h-BN-like GaN with 16.7% Gd substitution on the cation sublattice, layers constrained to be planar, film constrained in plane to the (0001) net of the wurtzite phase, equibiaxial strain +2%, alloy modeled by one Ga₄₀Gd₈N₄₈ SQS
functional: DFT-LDA
remark: not checked against measurements
unit-cell parameter a: 3.328 Å
lattice constant c: 4.900 Å

α-cristobalite SiO₂(101) slab terminated by 4.9 single Si–OH groups per nm² of surface, etch step (*O)3SiBr + HCl(g) → (*O)2SiBrCl + *OH (HCl breaking the Si-O back bond), 1.63 nm² surface cell
functional: transition-state theory on HSE06-D3(BJ)//r2SCAN+rVV10
remark: r2SCAN+rVV10 missed its lab check on barriers
log10(r/s⁻¹) for barrier crossing per vacant site from the gas at 1 Torr and 25 °C: -23.0
log10(r/s⁻¹) for barrier crossing per vacant site from the gas at 1 Torr and 250 °C: -12.3
log10(r/s⁻¹) for barrier crossing per vacant site from the gas at 1 Torr and 600 °C: -6.5
common logarithm of the rate coefficient in s⁻¹ for crossing the barrier from the adsorbed state at 25 °C: -18.4
common logarithm of the rate coefficient in s⁻¹ for crossing the barrier from the adsorbed state at 250 °C: -5.5
common logarithm of the rate coefficient in s⁻¹ for crossing the barrier from the adsorbed state at 600 °C: 1.4

reduced-density amorphous InGaZnO₄ (ρ = 5.53 g cm⁻³), O atom (neighbours Ga at 1.84 Å (which has 5 O), In at 2.10 Å (5 O), In at 2.15 Å (6 O)), no defects, quench #2, broadening = 1 eV, energy calibrated to expt. ZnO peak
functional: LAK with a full core hole on r2SCAN geometries
remark: not checked against measurements; a learned potential made the glass
maximum cross-section σ_max of the 1st of 5 O K-edge absorption peaks: 0.76 Mb
absolute height of the 2nd of 5 peaks in the oxygen K-edge absorption spectrum: 0.87 Mb
photoabsorption cross-section σ at the 3rd of 5 O K-edge peaks: 0.72 Mb
O K-edge absorption cross section at the 4th of 5 peaks: 0.43 Mb
O K-edge absorption cross section at the 5th of 5 peaks: 0.42 Mb

SnF4(001), reaction Sn* + F* + CH3OH(g) → Sn(OCH3)* + HF(g) at a top Sn atom (originally bonded to 6 F), 1.65 nm² cell
functional: rev-vdW-DF2//r2SCAN+rVV10
remark: not checked against measurements
ΔE_rxn for the ligand-uptake step: 0.01 eV

bare Cu(111), tricarbonyl(2,3-dimethylbutadiene)ruthenium adsorbed on a full inhibitor layer of butylphosphonic acid (bound by BuPO3H2 → PC4H10O3* + ½ H2; 5.4 per nm²), less one molecule per cell,, 1.48 nm² cell
functional: transition-state theory on optB88-vdW//r2SCAN+rVV10
remark: not checked against measurements; the reference layer relaxed to a lower form; with estimated vibrations
lg(k_des/s⁻¹), molecular desorption, T = 150 °C: 12.2

anatase TiO₂ with 4 Ti replaced by Ce in a supercell of 8 formula units, single quasi-random supercell, zero stress
functional: DFT (PBEsol)
remark: the same calculation in r2SCAN+rVV10 missed its lab check; the rutile cell is partly reconstructed; the anatase cell is probably only metastable; the anatase cell is partly reconstructed; these methods wrongly put other TiO2 phases below rutile
total-energy difference (this phase minus rutile): 17.3 meV per formula unit

gas-phase reaction AlH(N(CH3)2)2 → AlH(N(CH3)2)(CH3N) + CH3
functional: RPBE//PBE0-D3(BJ)
remark: not checked against measurements
enthalpy of reaction at 298 K: 312.8 kJ/mol

reaction Mo(acac)2* + O* → Mo(acac)* + CH3C(O)2CHC(CH3)O* on Mo(321), acac: acetylacetonate
functional: rev-vdW-DF2
remark: this method puts whole depositions too far uphill
reaction energy with each species adsorbed separately: 0.55 eV

a-Al₂O₃ with a surface OH coverage of 7.2 per nm², reaction [C5HF6O2]* + MoCl5 → Cl* + [C5HF6O2]MoCl4 at a full inhibitor layer of hexafluoroacetylacetone (enol) (bound by Hhfac + OH* → C5HO2F6* + H2O; 2.7 per nm²), less one molecule per cell,, supercell area 1.11 nm², p_gas = 10 Pa
functional: transition-state theory on r2SCAN+rVV10
remark: not checked against measurements; from a constrained structure, not a true saddle; one patch of a glass that a learned potential made; the separated products may be too high; the slab has a lower form; the true top may be higher; with estimated vibrations
log₁₀ of the net reaction rate per surface site (s⁻¹) at 250 °C, side reactions ignored: -5.5
log₁₀ of the net reaction rate per surface site (s⁻¹) at 400 °C, side reactions ignored: -4.6
log₁₀ of the net reaction rate per surface site (s⁻¹) at 550 °C, side reactions ignored: -3.9

Sc/Nb co-doped orthorhombic Pbcn HfO₂ with 3.12% Sc and 3.12% Nb on the cation sites, zero external stress, random alloy modelled by one Hf₃₀ScNbO₆₄ SQS
functional: DFT (PBEsol)
remark: not checked against measurements
calculated energy gap (counting any defect levels): 3.7 eV

hydroxylated m-ZrO₂(-111), bridging OH coverage 4.5 nm⁻², reaction O-H* + Ru(tmm)(CO)3 → O-Ru(CO)3(tmm·H)* (Ru(tmm)(CO)3 = tricarbonyl(trimethylenemethane)ruthenium) at a full inhibitor layer of aniline (bound by aniline + OH* → C6H6N* + H2O; 2.3 per nm²), less one molecule per cell,, 1.33 nm² supercell
functional: HSE06-D3(BJ)//r2SCAN+rVV10
remark: not checked against measurements; other bonds change too
transition-state level, with the zero of energy at the separated reactants: -0.03 eV
activation barrier from the adsorbed state: 1.07 eV
ΔETS, inhibited minus uninhibited surface, each at its best site: -0.22 eV
reaction energy from the separated reactants to the adsorbed products: -0.18 eV

gas-phase dissociative ionization e⁻ + NEtMe2 → NEtMe⁺ (rearranged) + CH3 + 2 e⁻, parent molecule: ethyldimethylamine
functional: B2GP-PLYP-D3(BJ)//ωB97X-D3(BJ)
remark: this method's mean absolute error is over its lab check's limit
thermodynamic threshold (T = 0 K): 8.32 eV